Crystal  Case  Theory  Remark  C–N bond length [Å]  Internuclear distance of the carbon-carbon bond [Å]  Vertical position with respect to the top non-H surface atom prior to adsorption [Å]
α-cristobalite SiO2(101) with 2.4 OSiMe3 and 2.4 OH per nm²  C atom (in a molecule with no bond to the surface; bonded to N and 3 C; one of 2 alike) of intact adsorbed Mo(NtBu)2(NMe2)2, coverage 0.61 per nm²  r²SCAN+rVV10  one of several forms of this termination  1.44  1.53  1.2